Calculated properties

W4Sb2Se11 in P1
functional: r²SCAN+rVV10
mass density: 7.11 g/cm3
energy relative to the most stable decomposition products: 48 meV atom⁻¹
cohesive energy: 4.50 eV per atom

ScZnO2 in Pc
functional: r²SCAN
mass density: 4.72 g/cm3
cohesive energy: 5.53 eV per atom
total DOS at the Fermi energy: 0.053 per eV per atom

HfP2Se6 in P-31c
functional: r²SCAN+rVV10
mass density: 4.86 g/cm3
cohesive energy: 3.91 eV per atom

VYI5 in C2/m
functional: r²SCAN+U+rVV10
mass density: 4.84 g/cm3
energy relative to the most stable decomposition products: 8 meV atom⁻¹

Rb2SCl4 in I4/mmm
functional: r²SCAN+rVV10
mass density: 2.61 g/cm3
energy relative to the most stable decomposition products: 67 meV atom⁻¹
cohesive energy: 2.83 eV per atom

ReNb2N3 in P-62m
functional: r²SCAN
mass density: 10.17 g/cm3
cohesive energy: 6.64 eV per atom
total DOS at the Fermi energy: 0.414 per eV per atom

VSn3O5 in P2_1/c
functional: r²SCAN
mass density: 5.63 g/cm3
energy relative to the most stable decomposition products: 30 meV atom⁻¹
cohesive energy: 4.98 eV per atom

InTbSiO5 in P-1
functional: r²SCAN+rVV10
mass density: 6.44 g/cm3
energy relative to the most stable decomposition products: 9 meV atom⁻¹